Within transition-state theory with Eckart tunneling on r2SCAN-D4//ωB97X-D3(BJ), the gas-phase abstraction Rh(C2H4)2(acac) + OH → Rh(CH3C(O)CHC(CH2)O)(C2H4)2 + H2O (acac: acetylacetonate) (remark: not checked against measurements) is found to have a log10 of the high-pressure-limit rate constant (cm³ molecule⁻¹ s⁻¹) at 100 °C of -9.5, a log10 of the high-pressure-limit rate constant (cm³ molecule⁻¹ s⁻¹) at 200 °C of -10.0, a log10 of the high-pressure-limit rate constant (cm³ molecule⁻¹ s⁻¹) at 300 °C of -10.3 and a log10 of the high-pressure-limit rate constant (cm³ molecule⁻¹ s⁻¹) at 400 °C of -10.6.
the reaction Ru(dmbd)(CO)3* → Ru(CO)3* + dmbd* on Ru(0001) precovered with 7.5 NH per nm² (1.59 nm² cell, dmbd: 2,3-dimethylbutadiene) was studied in rev-vdW-DF2 (remark: this method missed its lab check on clean surfaces' barriers; a lower path may have been missed; only an estimate, as no saddle converged), where its Ea from the adsorbed reactant equals 1.28 eV and its apparent activation energy relative to the gas-phase reactant equals -1.68 eV.